Computed values

At the SG4 level, Ag₄Te₃SeS₂ (Cm) shows a density of states within about 0.4 eV of the Fermi level of 0.381 states/eV per atom and an energy of mixing from Ag2Te2S and Ag2Se2S in the C2/m structure of -2.448 meV/atom. At the DFT-r2SCAN level, HgInAu₆Mg₄ (P2/m) shows a density of states within about 0.4 eV of the Fermi level of 0.244 states/eV per atom. According to DFT-HSE06, the neutral V_La defect in Rh₄ZrLa₂Sb₃ (P4̄m2) (30-atom cell) has a density of states within about 0.4 eV of the Fermi level of 0.519 states/eV per atom. According to TM, CoIrRu₂ (P6̄m2) has a density of states within about 0.4 eV of the Fermi level of 1.033 states/eV per atom, a spin polarisation near the Fermi level of -0.78 % and a largest spin moment on one atom of 1.097 μB. According to DFT-HSE06, ZnCrZr₂ (P4/mmm) has a density of states within about 0.4 eV of the Fermi level of 0.771 states/eV per atom. At the MS-B86bl level, Pb substituting for Sn in YZnSn (P63/mmc) (1 in 12) shows a density of states within about 0.4 eV of the Fermi level of 0.194 states/eV per atom. According to DFT-HSE06, the Pd_Pt defect in PtRh₃Y₄ (P4/mmm) (1 in 4) has a density of states within about 0.4 eV of the Fermi level of 0.406 states/eV per atom. At the vdW-DF2 level, the Sr_Ca defect in ordered Ba₀.₅Ca₀.₅ (R3̄m) (1 in 16) shows a density of states within about 0.4 eV of the Fermi level of 1.562 states/eV per atom. At the DFT-HSE06 level, the N_C defect (site 3 of 5) in Nb₂Si₃C₅ (P3m1) (1 in 20) shows a density of states within about 0.4 eV of the Fermi level of 0.227 states/eV per atom. According to DFT-r2SCAN, Pt₉Y₂Sb (P4/mmm) has a density of states within about 0.4 eV of the Fermi level of 0.467 states/eV per atom. According to HSE06+D3(BJ), Zr₃Te₂ (I4/mmm) has a density of states within about 0.4 eV of the Fermi level of 0.422 states/eV per atom. According to DFT-PBEsol, the Ti_Mn defect in MnInCu₂Se₄ (I4̄2m) (1 in 4) has a density of states within about 0.4 eV of the Fermi level of 0.296 states/eV per atom, a spin polarisation near the Fermi level of 65.38 %, a net spin moment of the cell of 12.87 μB and a largest spin moment on one atom of 3.917 μB. At the DFT-HSE06 level, the Cr_Ti defect (7-fold site) in Ti₅Se₄ (I4/m) (1 in 15) shows a density of states within about 0.4 eV of the Fermi level of 0.482 states/eV per atom. At the LAK level, the neutral V_Co defect (site 2 of 2) in Al₄CuCo₃ (P4/mmm) (32-atom cell) shows a density of states within about 0.4 eV of the Fermi level of 0.366 states/eV per atom. At the DFT-r2SCAN level, the Zr_Ti defect (next to 4 Pt, 4 Ti and 4 Zn) in ZnPt₂Ti₃ (Pmma) (1 in 12) shows a density of states within about 0.4 eV of the Fermi level of 0.655 states/eV per atom and a spin polarisation near the Fermi level of 5.88 %. At the DFT-r2SCAN level, Sr substituting for Y in YFePd6 (P4/mmm) (1 in 4) shows a density of states within about 0.4 eV of the Fermi level of 0.645 states/eV per atom, a spin polarisation near the Fermi level of -21.73 %, a net spin moment of the cell of 17.95 μB and a largest spin moment on one atom of 3.641 μB. According to DFT-r2SCAN, Gd3SbO3 (C2/m) (remark: not the ground state) has a density of states within about 0.4 eV of the Fermi level of 0.051 states/eV per atom, a spin polarisation near the Fermi level of 19.59 % and a largest spin moment on one atom of 6.918 μB. According to DFT-PBEsol, Ag₂V₂Hf (Cmcm) has a density of states within about 0.4 eV of the Fermi level of 0.828 states/eV per atom. At the DFT-PBEsol level, PdRh₆Ru (P4/mmm) shows a density of states within about 0.4 eV of the Fermi level of 1.221 states/eV per atom. According to optB88-vdW, MoWTi₂Se₈ (Imm2) has a density of states within about 0.4 eV of the Fermi level of 0.303 states/eV per atom. According to HLE17, Co2Pt6Ni (Fmmm) has a density of states within about 0.4 eV of the Fermi level of 0.640 states/eV per atom, a spin polarisation near the Fermi level of -38.43 % and a largest spin moment on one atom of 2.145 μB. At the DFT-HSE06 level, a neutral Cu vacancy in HfPd2Cu (P4/mmm) (32-atom cell) shows a density of states within about 0.4 eV of the Fermi level of 0.250 states/eV per atom. According to rMS-RPBEl, the neutral V_Al defect in AlPt₂ (I4/mmm) (27-atom cell) has a density of states within about 0.4 eV of the Fermi level of 0.383 states/eV per atom. At the PBEsol+SOC level, AlTiO₃ (Pnma) shows a density of states within about 0.4 eV of the Fermi level of 0.447 states/eV per atom, a largest spin moment on one atom of 0.911 μB and a largest orbital moment on one atom, in size of 0.032 μB. According to AM05, the neutral Mgᵢ defect in InSc₂Mg (Pmmm) (32-atom cell) has a density of states within about 0.4 eV of the Fermi level of 0.914 states/eV per atom. According to DFT (LDA), the neutral V_Mo defect in Al₄CuMo (I4/mmm) (24-atom cell) has a density of states within about 0.4 eV of the Fermi level of 0.350 states/eV per atom. At the vdW-DF-C09 level, the neutral V_Se defect (next to 3 Ti) in Mo₃TiSe₂Te₆ (P3m1) (36-atom cell) (remark: doubtful: a reported test of magnetic order or of stability may not show what is said of it) shows a density of states within about 0.4 eV of the Fermi level of 0.185 states/eV per atom. At the DFT (LDA) level, the Ag_In defect (11-fold site) in In₃Pd₂ (P3̄m1) (1 in 27) shows a density of states within about 0.4 eV of the Fermi level of 0.275 states/eV per atom. At the DFT-PBEsol level, the neutral V_O defect (site 4 of 6) in Ti₃WO₈ (Pmm2) (24-atom cell) (remark: doubtful: the average over energy may be far from the value at the Fermi level itself, and can even change the other way) shows a density of states within about 0.4 eV of the Fermi level of 0.322 states/eV per atom. At the HISS level, NbTiSi₂As₂ (P4mm) shows a density of states within about 0.4 eV of the Fermi level of 0.235 states/eV per atom. At the DFT-PBEsol level, Hg substituting for Ga in ZrCu2Ga (Fm-3m) (1 in 8) shows a density of states within about 0.4 eV of the Fermi level of 0.287 states/eV per atom. According to HISS, Ni₃PtSi₄ (P2₁/m) has a density of states within about 0.4 eV of the Fermi level of 0.186 states/eV per atom.